Calculated properties

Task: estimate the r2SCAN result for Pd on W's site in W (space group Im-3m) (remark: the same calculation in PBEsol missed its lab check).
Answer: defect relaxation volume -0.6 Å^3, slope of the defect formation energy versus biaxial strain in the (110) plane (tensile positive) 14 meV/% and strain coefficient of the formation energy for uniaxial stress along [100], tension positive 6 meV/%

Q: What does HSE06 give for a nearest-neighbor F_O–H_i pair in monoclinic hafnia (space group P2_1/c) (O site with Hf coordination number 3 and average bond distance 2.08 Å, supercell moment 0 μB for charge 0, 1 μB for charge -1) (remark: one charge is never the lowest (negative U))?
A: The (1−/0) level relative to the valence band maximum is 5.65 eV and the (1−/0) level's depth below the conduction band minimum is 0.07 eV.

Q: What does HSE06 ΔSCF on r2SCAN geometries give for the Hf_Ga defect in IGZO (InGaZnO4) (space group P2/m) (Ga and Zn ordered in rows, charge +1, atom: O with 1 Ga at 1.90 Å, 1 Hf at 1.99 Å and 2 Zn at 2.01 to 2.44 Å, 2.0 Å from the defect) (remark: such values missed their lab check)?
A: The O 1s BE shift referenced to the same crystallographic site in the pristine host is 0.56 eV and the O 1s binding energy minus its site-averaged value in the defect-free lattice is 0.83 eV.

Task: estimate the transition-state theory on rev-vdW-DF2//r2SCAN+rVV10 result for the reaction O-H* + MoCl5 → O-MoCl4* + HCl at a full inhibitor layer of (dimethylamino)trimethylsilane (bound by SiMe3(NMe2) + H* → SiC3H9* + C2H7N; 0.7 per nm²) on methylated amorphous SiO2 (a model of SiOCH), with 2.8 Si-CH3 and 1.4 OH per nm² (1.45 nm² cell, gas at 10 Pa) (remark: not checked against measurements; one patch of a glass that a learned potential made; the slab may have a lower form; with estimated vibrations).
Answer: log₁₀ of the net reaction rate per surface site (s⁻¹) at 250 °C, side reactions ignored -16.2, log₁₀ of the net reaction rate per surface site (s⁻¹) at 400 °C, side reactions ignored -12.8 and log₁₀ of the net reaction rate per surface site (s⁻¹) at 550 °C, side reactions ignored -10.6

Task: estimate the r2SCAN result for an O atom (bonded to 2 In, 1 Ga and 1 Zn; 2.60 Å from the defect) at an O vacancy holding one H (charge -1; as H on metal; the missing O was bonded to 2 In and 2 Zn; nearest metals Zn at 2.0 Å, In at 2.1 Å, In at 2.3 Å, Zn at 2.4 Å and Ga at 2.7 Å) in amorphous mixed oxide of indium, gallium and zinc in the atomic proportions 2:1:2 (remark: not checked against measurements; a learned potential made the glass; it may ionize in a larger cell; metals trap two of the electrons, and in HSE06 such forms are almost never as stable as charge +1; without the cell's charged background, about 0.2 eV higher per unit of positive charge; with the core hole its sign may differ).
Answer: O 1s BE shift (initial state only) vs. mean O BE of the defect-free film 0.30 eV and initial-state contribution to the O 1s binding energy shift, referenced to the same atom with no defect present -0.01 eV

Task: estimate the r2SCAN+rVV10 result for COS/Ru(0001), clean surface (not dissociated, surface concentration 0.99E14 cm-2) (remark: this method missed its lab check; at best metastable, as a reacted form is lower in r2SCAN+rVV10).
Answer: E_ads (negative for stable adsorption) -0.78 eV

Task: estimate the PBEsol on rescaled r2SCAN geometries result for a freestanding (110) thin film (t = 1.77 nm) of copper (Cu) (space group Fm-3m) (number of atomic layers N = 14) (remark: not checked against measurements).
Answer: energy per atom relative to the bulk crystal at 0 K 0.151 eV atom⁻¹ and excess energy normalized by the nominal surface area at 0 K 1.88 J/m²

Task: estimate the ωB97X-D3(BJ) result for gaseous Al(PH3)⁺ (singlet, cation of: (phosphine)aluminium).
Answer: ZPE 0.714 eV, lowest harmonic vibrational frequency 222 1/cm and highest vibrational frequency in the harmonic approximation 2533 1/cm